At the DFT (r2SCAN) level, Zr3GaN in #63 (+1% strain applied along the [001] axis) shows a unit-cell parameter a of 3.390 Å, a cell parameter along the b axis of 11.38 Å, a c lattice constant of 8.938 Å, a mass density of 6.882 g/cc, a ⟨d_NN⟩ of 2.385 Å and a shortest Ga–neighbor distance in the first coordination shell of 2.815 Å. According to SevenNet-0 (machine-learned potential), Ta8Nb2VMo in #139 has a compression modulus of 207 GPa. According to DFT (r2SCAN), WAs in #62 ((001) plane strained biaxially by +3%, remaining dimensions unchanged) has a density of states within about 0.2 eV of the Fermi energy of 0.430 states/eV per atom, an energy relative to the unstrained structure of 30.39 meV/atom and a direction-averaged in-plane stress σ_ip (positive for tension) of 8.839 GPa. According to vdW-DF2, Sc4IrCoFe2 in #166 has a density of states within about 0.2 eV of the Fermi energy of 0.749 states/eV per atom. At the HLE17 level, wolframite-type indium orthovanadate (biaxially strained by +0.8% in the (001) plane) shows a computed smallest valence-to-conduction band gap at the same k-point of 1.655 eV. According to DFT-PBEsol, MgLa2CoO6 in #148 (+1.6% [0001] uniaxial strain, lateral dimensions fixed) has a density of states within about 0.2 eV of the Fermi energy of 0.560 states/eV per atom, a spin polarization P close to the Fermi level of -99.93 %, a maximum spin magnetic moment on a single atom of 0.737 μ_B, an energy relative to the unstrained structure of 2.538 meV/atom and a uniaxial stress σ (positive in tension) of 4.505 GPa. According to optB88-vdW, PtIr2Si2 in #164 has a mean atomic volume of 15 Å3/atom. At the DFT-PBEsol level, C6H28N6S6Pb2 in #2 shows a compression modulus of 13 GPa. At the EV93 level, Pb5CdSe3Te3 in #156 shows a conduction-band effective mass of 0.21 m_e. According to PET-MAD-S 1.6 (machine-learned potential), Ga2B2As3Sb in P3m1 has a mean atomic volume of 19 Å3/atom. According to DFT (r2SCAN), CdHg4S5 in I-4 has an enthalpy of formation of -0.3 eV per atom. According to HSEsol, Li9NSe3 in Pm-3m (on the lattice of Li9NS3) has a threshold energy for strong absorption (10 per micrometer) of 5.043 eV, a reflectivity at 589 nm of 14.14 %, an index of refraction at 589 nm of 2.206, an extinction coefficient k at 589 nm of 0.000, an index of refraction at 193 nm of 3.276 and an extinction coefficient k at 193 nm of 1.782. At the PET-OMat-S (machine-learned potential) level, VNi3Se4 in #44 shows an enthalpy of formation of -0.4 eV per atom. According to DFT (r2SCAN), Ti2TaMoC3 in #2 (biaxially strained by +1% in the (010) plane) has a unit-cell parameter a of 5.382 Å, a cell parameter along the b axis of 6.145 Å, a c lattice constant of 6.217 Å, a mass density of 8.138 g/cc, a ⟨d_NN⟩ of 2.111 Å and a shortest C–neighbor distance in the first coordination shell of 2.096 Å. According to SevenNet-l3i5 (machine-learned potential), Mo5Al2C3 in #166 has a mean atomic volume of 13 Å3/atom. According to TASK, Mn3WO6 in #148 (-1% strain applied along the [11-20] axis) (remark: not the ground state) has a net magnetization of 1.5 μB per atom. At the WC level, PdCu2Si in #139 shows a density of states within about 0.2 eV of the Fermi energy of 0.305 states/eV per atom and a ⟨v_F⟩ of 7.988 10⁵ m/s. At the hybrid DFT (HSE06) level, ordered Mg0.25Cd0.5Zn0.25O in #25 shows a computed smallest valence-to-conduction band gap at the same k-point of 0.161 eV. At the DFT (r2SCAN) level, a two-dimensional (2D) nanosheet of ordered SnSe0.5Te0.5 shows a direction-averaged hole mass m_h (harmonic mean) of 0.227 m_e. At the DFT-PBEsol level, Mn4NiAl5 in #123 (biaxially strained by -2% in the (100) plane) shows a mean atomic volume of 12 Å3/atom. At the r2SCAN+rVV10 level, Hf2SnV2S10 in #164 (in the Hf2SnV2Se10 lattice) shows a net magnetization of 0.1 μB per atom. According to vdW-DF-cx, Ca2C in #225 has a Hill shear modulus of 29.93 GPa, a polycrystalline Young's modulus (Hill) of 76.54 GPa, an elastic stiffness constant C11 of 153.4 GPa, an elastic stiffness constant C12 of 9.80 GPa and an elastic stiffness constant C44 of 15.10 GPa. At the PET-OMat-S (machine-learned potential) level, Ba3Ag3Cd2GaGe6 in #22 shows a Hill shear modulus of 25.90 GPa, a polycrystalline Young's modulus (Hill) of 66.28 GPa, a Poisson's ratio (Voigt–Reuss–Hill average) of 0.280, an isotropic aggregate V_P of 3.561 km/s, a speed of sound (shear waves, polycrystal) of 1.969 km/s and a Debye temperature from elastic constants of 225.5 K. At the HSE12 level, Zr4PdNi in #97 shows a computed VBM–CBM gap of 0.0 eV.